Simulation summary

MACE-MPA-0+D3(BJ) (machine-learned potential) predicts that BaPbHf2O6 (Cm, No. 8) (remark: without LO-TO splitting) has a maximum zone-center phonon frequency (no LO-TO splitting) of 736 1/cm.
r²SCAN predicts that Hf3ZrTiN5 (Imm2, No. 44) (biaxially strained by -1.5% in the (001) plane) has a longest Zr–X distance (X = first-shell neighbor) of 2.304 Å and a lattice strain Δd/d0 of the (001) planes of 1.049 %.
PBE+U predicts that AgMnGe2O6 (P2, No. 3) has a formation enthalpy of -1.7 eV/atom.
HSE06@PBE gives a two-dimensional (2D) nanosheet of CdSeMoO6 (ε_biax = +1.5% in plane) an ionisation energy of 9.6 eV.
GGA-PBEsol predicts that Cu6TaVSe8 (P-4m2, No. 115) (biaxially strained by -2% in the (001) plane) has a volume per atom of 21 Å3/atom.
WC gives CuZnS2 (C2/m) a volume per atom of 16 Å3/atom.
SevenNet-0 (machine-learned potential) predicts that TaNbCo6 (P-6m2, No. 187) (ε_[1-100] = +1.2%, uniaxial) has a volume per atom of 12 Å3/atom.
LDA gives RuP2 (Pnnm, No. 58) (at the lattice parameters of RuAs2) a θD^el of 569.4 K.
r²SCAN gives SrPbTi2O6 (Pmm2, No. 25) a formation enthalpy of -3.0 eV/atom.
PBE+D3(BJ) gives NbSeTe (P-6m2, No. 187) a volume per atom of 23 Å3/atom.
r²SCAN gives ScBN2 (P3m1, No. 156) (remark: doubtful) an electron effective mass of 0.94 m_0.
GGA-PBEsol predicts that NiHg4 (Im-3m, No. 229) (pressure: 1.5 GPa) has a computed bandgap energy of 0.0 eV.
GGA-PBE gives TaWN2 (P3m1, No. 156) a unit-cell parameter a of 3.064 Å, a lattice parameter c of 6.202 Å, a density ρ of 12.94 g/cm^3, an average distance from each atom to its closest neighbor of 1.978 Å, a smallest first-neighbour distance of tungsten of 1.963 Å and a longest W–X distance (X = first-shell neighbor) of 2.101 Å.
HSE06@PBE gives InGaTe2 (I222, No. 23) (remark: doubtful: the step to a band edge, which was taken from another method's bands, may not hold here) a computed bandgap energy of 0.5 eV.
TPSS gives In4PAs3 (Pmm2, No. 25) (remark: doubtful: it includes the strain energy of another functional's geometry) a formation enthalpy of -0.2 eV/atom.
PBE+D4 predicts that Na4SrS2F2 (P4/mmm) has an electron effective mass of 0.52 m_0.